1. tetragonal Al12Zn2CdNi3 (I41/amd): r2SCAN meta-GGA calculated bandgap 0.00 eV
2. tetragonal AlMg2AgSe4 (I-42m): r²SCAN+rVV10 magnetization M 0.00 μB per atom
3. MgTeS3 (R3c), (11-20) surface: r²SCAN+rVV10 surface energy σ 0.47 J m-2
4. Be2SeS (I-42d): HSE06 hybrid DFT magnetization M 0.00 μB per atom
5. MnRh2O4 (Fd-3m): r2SCAN meta-GGA density ρ 6.75 g cm⁻³, signed distance to the hull of all other phases (positive above) 43 meV per atom, cohesive energy per atom 4.86 eV per atom
6. tetragonal Be3GeAs2Te2 (P-4m2): r2SCAN meta-GGA density ρ 4.95 g cm⁻³, signed distance to the hull of all other phases (positive above) 8 meV per atom, cohesive energy per atom 3.54 eV per atom
7. tetragonal Al2LiAsS2 (I-4m2): r2SCAN meta-GGA atomic volume 20.8 Å³ per atom
8. monoclinic Zn2CdBeP4 (0 1 0) surface (Pc): r2SCAN meta-GGA surface energy σ 0.72 J m-2
9. rhombohedral AlCdAsSe (R3m): HSE06 hybrid DFT calculated direct band gap 1.94 eV, density ρ 4.78 g cm⁻³
10. AlSi3C3N (R3m), start: r²SCAN: G0W0@r²SCAN smallest direct quasiparticle gap from G0W0 on top of r2SCAN 3.77 eV, r2SCAN-based G0W0 direct–fundamental gap difference 1.11 eV
11. FeCoNi6 (Fm-3m): r2SCAN meta-GGA density ρ 9.04 g cm⁻³, signed distance to the hull of all other phases (positive above) 11 meV per atom, cohesive energy per atom 4.70 eV per atom, electronic DOS g(E_F) 0.78 per eV per atom
12. orthorhombic Nb2TiC3 (1 0 3) surface (Immm): r2SCAN meta-GGA surface energy σ 1.66 J m-2